Compound; Symmetry; Theory; Energy of formation [eV per atom]; measured
Dy3NiGe2; Pnma; r2SCAN; -0.9; -
monoclinic SbBrF2; P21; r2SCAN+D4; -1.9; -
CuBe4O5; P42/mmc; r2SCAN+U; -2.6; -
tetragonal Lu2PSe; P4/mmm; r2SCAN+rVV10; -1.9; -
tetragonal Mn3Sb; I4/mmm; r2SCAN; -0.1; -
ThB4; P4/mbm; r2SCAN; -0.7; formation enthalpy = -52 kcal/mol (tetragonal, D1e type, 298 K)
rhombohedral Ag4Pd4Au2Po4Te7; R-3m; r2SCAN+rVV10; -0.1; -
tetragonal BiIn2S4; P4/nnc; r2SCAN+rVV10; -0.6; -